DFT-r2SCAN predicts that an O atom (bonded to 2 In and 2 Ga; 2.83 Å from the defect) at an O vacancy holding one H (charge +1; as H on metal; the missing O was bonded to 1 In, 1 Ga and 1 Zn; nearest metals Ga at 1.7 Å, Zn at 2.1 Å, In at 2.3 Å, Zn at 2.8 Å and Zn at 3.0 Å) in amorphous InGaZnO4 (a-InGaZnO4) (remark: not checked against measurements; a learned potential made the glass; without the cell's charged background, about 0.2 eV higher per unit of positive charge; with the core hole its sign may differ) has an O 1s binding energy shift in the initial-state approximation, relative to the O mean in the pristine film of 0.01 eV and an initial-state chemical shift of the O 1s XPS binding energy from the same atom's defect-free value of 0.11 eV.
r²SCAN+rVV10 gives the reaction Si-O + NH3 → Si-NH2 + H-O of one molecule with one Si-O bond in amorphous SiO2 of ordinary density, built by bond switching (at one 1.63 Å bond picked for a low transition state, with the attacked Si bonded to 4 O, and the leaving O to 2 Si at an angle of 133° to the bond) (remark: the glass is a bond-switching model; other bonds change too) a zero-point vibrational energy correction for the pre-reactive complex with respect to the separated molecule and glass of 0.15 eV.